rev-vdW-DF2 run on a-SiO2 surface at a coverage of 4.1 OH/nm², band of the scissor of CH2 bonded to C and N (mixed with the antisymmetric deformation of CH3 bonded to C; one mode per cell) at the reacting site after the step O-H* + SiMe3(NEt2) → O-SiMe2(NEt2)* + CH4, computational cell 1.5 nm² in area (remark: such values missed their lab check in r2SCAN+rVV10; one small patch, and a learned potential made the glass; the product may have lower forms) finished: harmonic wavenumber = 1436 cm-1